r2SCAN meta-GGA run on Bi6 O20 Sr1 V4 (space group P-1) finished: energy separation between the two highest valence bands = 0.17 eV
r2SCAN meta-GGA run on Cu3 Ge4 La2 Sn1 (space group P-4m2) finished: unscreened Drude plasma frequency ħω_p = 3.29 eV, minimum unscreened plasma energy over polarizations = 1.41 eV, lowest plasmon frequency = 14.16 eV, quasi-static Q_LSPR (−ε1/ε2) at 633 nm = 0.09, solar absorptance of an opaque sample = 39 %, luminous transmittance T_lum for a 10 nm thin film = 20 %
r2SCAN+rVV10 run on Ni2 Sn1 Te3 (space group P-3m1) finished: Te 5s orbital occupancy per atom = 1.9, centroid of the occupied Te 5s PDOS (EF = 0) = -11.93 eV, Te 5p orbital occupancy per atom = 4.2, centroid of the occupied Te 5p PDOS (EF = 0) = -3.76 eV
r2SCAN meta-GGA run on Ag2 F6 Tc1 (space group P42/mnm) finished: Ag 4d orbital occupancy per atom = 9.9, occupied Ag 4d band centre relative to the VBM = -1.04 eV, Tc 4d orbital occupancy per atom = 4.5, occupied Tc 4d band centre relative to the VBM = -3.50 eV, F 2p orbital occupancy per atom = 5.6, occupied F 2p band centre relative to the VBM = -4.61 eV